First-principles data

According to SevenNet-0 (machine-learned potential), InAgSeTe (I212121) has a volume of 32.1 A^3/atom.